Computed values

Formula & Case & Functional & Remark & Si 2p CLS vs. the same atom with the defect absent [eV] \\
\hline
nitrided SiO$_{2}$ layer on (001)-oriented Si & Si atom (bonded to 1 H at 1.52 Å, 1 O at 1.65 Å and 2 Si at 2.33 to 2.34 Å; bonded to the added H; 1.3 Å into the Si from the interface) at a regular Si-Si bond with added H and OH (charge 0; 1.0 Å into the Si from the interface) in a stack & HSE06 ΔSCF & atoms' shifts narrowly missed their lab check; one small model of the interface; the frozen core made Si's shifts 12% too large in test molecules & 0.12 \\